DFT results

With r2SCAN meta-GGA, we obtain for an orthorhombic Ag3In(001) slab in Pmmn, orthorhombic (slab thickness = 15.3 Å) a mean nearest-neighbour distance of 2.904 Å, a distance between the top and bottom atomic planes of the slab of 13.53 Å and a minimum interatomic distance of 2.877 Å.
Calculations on triclinic Ag3Au3Sn4Sb4 in P-1, triclinic with DFT (PBEsol) yield a crystallographic density Dx of 9.364 g/cm³, a mean nearest-neighbour distance of 2.746 Å, an a of 6.757 Å, a b-axis length of 6.795 Å, a mean interatomic distance between gold and its 7 nearest neighbouring atoms of 2.830 Å and a mean interatomic distance between silver and its 7 nearest neighbouring atoms of 2.842 Å.
Calculations on the (010) surface of B3PAsSb in Cm (8.5 Å film) with r2SCAN meta-GGA yield an IP of 5.45 eV.
Calculations on MgYRh2Si2 in C2/m with DFT (PBEsol) yield an electronic DOS in a window of about ±0.4 eV centered on the Fermi energy of 0.450 states/eV per atom.
With AM05, we obtain for orthorhombic La2TeS2 in Fddd, orthorhombic (remark: doubtful: it includes the strain energy of another functional's geometry) a mixing enthalpy with respect to Fddd La2Te3 and Fddd La2S3 of -12.30 meV per atom.
With HISS, we obtain for hexagonal Ni5Al in P-62m, hexagonal a calculated band-gap energy of 0.00 eV.
With HSE06 hybrid DFT, we obtain for a rhombohedral CoPtF6(10-10) slab in R-3, rhombohedral (slab thickness = 4.3 Å) a calculated band-gap energy of 0.00 eV.
Calculations on tetragonal Mg5CdY8Ag2 in I4/mmm, tetragonal with PET-MAD-S 1.6 (machine-learned potential) yield a bulk modulus B of 47 GPa.
With DFT-LDA, we obtain for tetragonal Nb2RhCo in P4/mmm, tetragonal an electronic DOS in a window of about ±0.4 eV centered on the Fermi energy of 1.025 states/eV per atom.
Calculations on ruthenium incorporated on the zinc sublattice (Ru_Zn) in cubic zinc telluride in F-43m, cubic (1 out of 16) with DFT-LDA yield a M_tot per cell of 2 μ_B and a maximum site-projected spin moment of 1.141 μ_B.
With DFT (PBEsol), we obtain for a two-dimensional crystal of Ge8SeS3Te4 a mean nearest-neighbour distance of 2.507 Å, an out-of-plane distance between the outermost atoms of 2.884 Å, an a of 8.404 Å, a b-axis length of 15.96 Å, a mean interatomic distance between selenium and its 3 nearest neighbouring atoms of 2.638 Å and a mean interatomic distance between sulfur and its 3 nearest neighbouring atoms of 2.479 Å.
Calculations on potassium incorporated on the cesium sublattice (K_Cs) in cubic Cs2NpBr6 in Fm-3m, cubic (1 out of 8) with DFT (PBEsol) yield an a of 10.95 Å, a ⟨d⟩ from the doped site to its 12 NNs of 3.817 Å and a volume change per atom of -0.455 %.
Calculations on a (101)-oriented slab of Nb8Ru (≈9-Å-thick layer, film plane {310} in the underlying cubic frame, outermost Nb exchanged for Ta) with HSEsol yield a calculated band-gap energy of 0.00 eV.
Calculations on a tetragonal CaZrV2O8(100) slab in I-4m2, tetragonal (slab thickness = 7.0 Å) with LDA+U (remark: doubtful: it includes the strain energy of another functional's geometry) yield a specific surface energy of 0.67 J/m^2.
Calculations on antimony incorporated on the arsenic sublattice (Sb_As) (site 1 of 4) in rhombohedral InGa3P2As2 in R3m, rhombohedral (1 out of 12) with HSE06 hybrid DFT yield a calculated largest gap near EF of 1.003 eV and a calculated energy gap between occupied and unoccupied states of 1.003 eV.
Calculations on monoclinic SbAs2Se6 in C2/c, monoclinic with DFT (PBEsol) yield a Debye temperature from elastic constants of 212.2 K.
With DFT (PBEsol), we obtain for a tetragonal CoIn5(100) slab in I4/mcm, tetragonal (slab thickness = 10.4 Å) an electronic DOS in a window of about ±0.4 eV centered on the Fermi energy of 0.646 states/eV per atom.
With DFT (PBEsol), we obtain for P substituting for In in InBi in P4/nmm (1 in 16) a ΔE_sub of 0.76 eV.
Calculations on an orthorhombic MgPd6Ag5(010) slab in Cmmm, orthorhombic (slab thickness = 18.0 Å) with r2SCAN+D3(BJ)-ATM yield an electronic DOS in a window of about ±0.2 eV centered on the Fermi energy of 0.432 states/eV per atom.
Calculations on neutral arsenic on the calcium site (As_Ca) in orthorhombic CaScAsO in Pmma, orthorhombic (supercell size: 32 atoms) with DFT (PBEsol) yield an electronic DOS in a window of about ±0.4 eV centered on the Fermi energy of 0.105 states/eV per atom.
With r2SCAN meta-GGA, we obtain for a monoclinic Ca2La3Ir2(110) slab in C2/m, monoclinic (slab thickness = 3.7 Å) an electronic DOS in a window of about ±0.2 eV centered on the Fermi energy of 0.885 states/eV per atom.
Calculations on a neutral cerium monovacancy (V_Ce) in tetragonal CePd2Ge2 in I4/mmm, tetragonal (25-atom supercell, elemental reference states) with r2SCAN meta-GGA (remark: doubtful) yield an energy of formation of 4.20 eV.
With r2SCAN+D4, we obtain for a neutral chlorine monovacancy (V_Cl) in tetragonal Na2H4AlO4Cl in P4/nmm, tetragonal (48-atom supercell, elemental reference states) an energy of formation of 4.79 eV.
With HSE06 hybrid DFT, we obtain for hafnium incorporated on the titanium sublattice (Hf_Ti) in tetragonal TiTaSn4 in I4/mcm, tetragonal (1 out of 4) an electronic DOS in a window of about ±0.4 eV centered on the Fermi energy of 0.426 states/eV per atom.